First-principles data

Co<sub>3</sub>Ag (Pmmn) / DFT (r2SCAN) / longitudinal sound speed in the polycrystalline material: 4.570 km/s / speed of sound (shear waves, polycrystal): 2.260 km/s / Debye temperature derived from elastic moduli: 324.7 K